compound  space group  system  theory  result
Au4CuGa  Cmmm  -  DFT-r2SCAN  electron-phonon coupling constant λ 0.759; electrons' mean free path at 300 K 6.663 nm
ZrNbV4  F-43m  constrained to the TaNbV4 lattice  WC  density of states within about 0.2 eV of the Fermi level 1.556 states/eV per atom